Computed values

Within r2SCAN, BaAuSF (Cmme, no. 67) (at 300 K) is found to have a lattice thermal conductivity of 2.5 W/(m K), an isotopically pure lattice thermal conductivity of 2.5 W/(m K), a lattice thermal conductivity in 100 nm grains of 1.7 W/(m K), a lattice thermal diffusivity of 1.4 mm²/s, an isochoric heat capacity of 1.75 MJ/(m³ K) and a heat capacity weighted anharmonic linewidth percent of frequency of 2.8.
LiMoRuGa (F-43m, no. 216) was studied in r2SCAN, where its vibrational free energy (50 K) equals 46 meV/atom, its vibrational free energy (100 K) equals 44 meV/atom, its vibrational free energy (200 K) equals 32 meV/atom, its vibrational free energy (298 K) equals 10 meV/atom, its vibrational free energy (600 K) equals -96 meV/atom and its vibrational free energy (1000 K) equals -296 meV/atom.
Valence-band holes in Sr2Ca(BO3)2 (C2/m, no. 12) was studied in r²SCAN with spin–orbit coupling, where its highest power factor over relaxation time (300 K) equals 10 ×10¹⁰ W/(m K² s), its highest power factor over relaxation time (600 K) equals 21 ×10¹⁰ W/(m K² s) and its highest power factor over relaxation time (900 K) equals 29 ×10¹⁰ W/(m K² s).
Within r²SCAN+U, Ni2P5O15 (P2/c) (remark: without LO-TO splitting) is found to have a highest zone-center phonon frequency of 1276 cm⁻¹.
HfNiCuSi2 (I-4m2) was studied in PBEsol with spin–orbit coupling, where its plasma energy equals 4.4 eV, its root mean square Fermi speed equals 0.61 ×10⁶ m/s, its coupling weighted logarithmic mean phonon energy equals 20 meV, its coupling weighted root mean square phonon energy equals 27 meV, its lambda times mean square phonon energy equals 140 meV² and its phonon energy below which half of lambda lies equals 17 meV.
RuSbAs (Pmn2_1, no. 31) (at 300 K) was studied in r2SCAN, where its median free path (heat carriers) equals 56 nm, its median speed (heat carriers) equals 2.5 km/s and its median lifetime (heat carriers) equals 22 ps.
CaTi2O2(PO4)2 (Fdd2, no. 43) was studied in r2SCAN, where its elastic constant (C11) equals 167 GPa, its elastic constant (C12) equals 65.0 GPa, its elastic constant (C13) equals 96.7 GPa, its elastic constant (C22) equals 200 GPa, its elastic constant (C23) equals 86.9 GPa and its elastic constant (C33) equals 253 GPa.
V4Co5Sb5 (I-4) was studied in r2SCAN, where its rms displacement along one axis at 298 K (V) equals 0.065 Å, its rms displacement along one axis at 298 K (Co) equals 0.065 Å and its rms displacement along one axis at 298 K (Sb) equals 0.065 Å.